gaseous SnF4(NH3) by PBE0-D3(BJ) -> shortest Sn-F distance (centre to ligand) 1.895 Å, longest Sn-F distance (centre to ligand) 1.912 Å, Sn-N distance (centre to ligand) 2.257 Å, intrinsic atomic orbital charge on the central Sn 2.14 e, Bader charge on the central Sn 2.71 e